First-principles data

Si(100)-(2×1):Cl with one Cl on each dimer atom, etch step (*Ge)SiCl3 + Cl2(g) → *GeCl + SiCl4(g) (Cl2 breaking the last Si-Ge back bond; once the site has reacted with 2 Cl2; Ge in place of two of the site's Si neighbours), 1.18 nm^2 surface supercell by rev-vdW-DF2//r2SCAN+rVV10 (remark: not checked against measurements; includes the strain of a crowded layer) → reaction energy ΔE = E(separated products) − E(separated reactants) -3.67 eV
SiCl4(ads) → SiCl3(ads) + Cl(ads) on Si-terminated C54-phase TiSi2(111) by RPBE//rev-vdW-DF2 (remark: not checked against measurements) → reaction energy at infinite separation of the adsorbed species -0.22 eV
W (110), bare, reaction C2H5S* → C2H5* + S* at a full inhibitor layer of ethanethiol (bound by EtSH → C2H5S* + ½ H2; 6.1 per nm²), simulation cell cross-section 1.48 nm² by optB88-vdW//r2SCAN+rVV10 (remark: r2SCAN+rVV10 missed its lab check on layers' densities and losses; other bonds change too; the products may lie far above their lowest places) → ΔE_rxn (adsorbed products) -0.22 eV
amorphous Si3N4 with 4.3 NH2 and 4.3 NH per 100 Å² of surface, reaction FC6H4NH2 → C6H5FN* + H* (by N-H scission, opening one of the surface's Si-N bonds), simulation cell cross-section 1.16 nm² by ωB97M-V//r2SCAN+rVV10 (remark: not checked against measurements; its edge-sharing tetrahedra may be unusually reactive; one patch of a glass that a learned potential made; the slab has a lower form) → reaction energy from the separated reactants to the adsorbed products -0.76 eV
surface reaction Ru(C2H4)Cl(CO)3_ads → RuCl(CO)3_ads + C2H4_ads on RuAl(100), Al termination by RPBE//rev-vdW-DF2 (remark: this method puts whole depositions too far uphill) → reaction energy at infinite separation of the adsorbed species -0.78 eV
reaction Ni(CH2CHCH2)(Cp)* → Ni(cyclo[CCHCHCHCH])(CH2CHCH2)* + H* on Ni(111) by rev-vdW-DF2 (remark: this method puts whole depositions too far uphill) → reaction energy at infinite separation of the adsorbed species -1.73 eV
Ir (111), bare, reaction Ru(tmm)(CO)3 → C7H5O3Ru* + H* (by C-H scission; Ru(tmm)(CO)3 = tricarbonyl(trimethylenemethane)ruthenium), simulation cell cross-section 1.02 nm² by rev-vdW-DF2//r2SCAN+rVV10 (remark: not checked against measurements) → reaction energy from the separated reactants to the adsorbed products -2.75 eV
MoCl2* + H* -> MoCl* + HCl* step on the Si-terminated Mo5Si3(110) slab by RPBE//rev-vdW-DF2 (remark: this method puts whole depositions too far uphill) → reaction energy at infinite separation of the adsorbed species 1.47 eV
surface reaction Nb(CH3O)* + H* → Nb* + CH3OH* on the Si-terminated NbSi2(10-12) surface by RPBE//rev-vdW-DF2 (remark: this method puts whole depositions too far uphill; the surface itself rearranges) → reaction energy at infinite separation of the adsorbed species 1.99 eV
CH3CCHC* dissociation to CH2CCHC* + H* at the (10-11) surface of ruthenium by optB88-vdW//rev-vdW-DF2 (remark: not checked against measurements) → reaction energy at infinite separation of the adsorbed species -0.21 eV
CH3CH2CH3(ads) → CH3CHCH3(ads) + H(ads) on TiN(100) with mixed N/Ti termination by rev-vdW-DF2 (remark: not checked against measurements) → reaction energy at infinite separation of the adsorbed species 1.07 eV
SiH2F2* dissociation to SiH2F* + F* at the (321) surface of molybdenum by RPBE//rev-vdW-DF2 (remark: not checked against measurements) → reaction energy at infinite separation of the adsorbed species -1.13 eV
OH-terminated amorphous HfO2 (6.7 OH nm⁻²), reaction O-H* + HfCp2Me2 → O-Hf(C5H5)Me2* + CpH (HfCp2Me2 = bis(cyclopentadienyl)dimethylhafnium) at a full inhibitor layer of butanethiol (bound by BuSH + OH* → C4H9S* + H2O; 3.3 per nm²), simulation cell cross-section 1.19 nm² by r2SCAN+rVV10 (remark: not checked against measurements; a surface atom is drawn up, over an unknown barrier; one patch of a glass that a learned potential made) → reaction energy from the separated reactants to the adsorbed products 1.27 eV
a-SiOCN (11 at.% H, Si40O40N18C10H14 supercell), reaction Si-C + HF → Si-F + H-C of one molecule with one Si-C bond, at one 1.98 Å bond picked for a low transition state, with the attacked Si bonded to 2 O, 1 N and 1 C, and the leaving C to 2 H and 2 Si at angles of 97°, 109° and 140° to the bond by r2SCAN+rVV10 (remark: this method missed its lab check on reaction energies; the glass is a bond-switching model) → ΔEr with respect to the isolated gas molecule and the empty glass host (exothermic if < 0) -3.47 eV
OH-terminated amorphous SiO2 (4.1 OH nm⁻²), reaction O-H* + SiH2(NEt2)2 → O-SiH(NEt2)2* + H2 (SiH2(NEt2)2 = bis(diethylamino)silane), simulation cell cross-section 1.45 nm² by HSE06-D3(BJ)//r2SCAN+rVV10 (remark: not checked against measurements; one patch of a glass that a learned potential made; the slab has a lower form) → reaction energy from the separated reactants to the adsorbed products -2.04 eV, net reaction energy with reactants and products at infinite separation -1.96 eV, reaction energy for desorption of the gaseous product 0.08 eV
Cu2O(100) surface bearing 5.6 bridging OH groups per nm², representing the native oxide of copper, reaction HfCl4 → HfCl3* + Cl* at a full inhibitor layer of butanethiol (bound by BuSH + OH* → C4H9S* + H2O; 5.6 per nm²), less one molecule per cell,, simulation cell cross-section 1.43 nm² by r2SCAN+rVV10 (remark: not checked against measurements; a product has no bond to the surface, and might desorb; a surface atom is drawn up, over an unknown barrier) → reaction energy from the separated reactants to the adsorbed products -1.19 eV